DFT results

wurtzite-derived Zn3MoN4 was studied in hybrid DFT (HSE06), where its theoretical direct band gap equals 3.55 eV and its theoretical band gap including spin-orbit coupling equals 3.28 eV. Within hybrid DFT (HSE06), Ca3Ta4O12F2 (space group R-3m) is found to have a theoretical direct band gap of 5.37 eV and a theoretical band gap including spin-orbit coupling of 5.01 eV.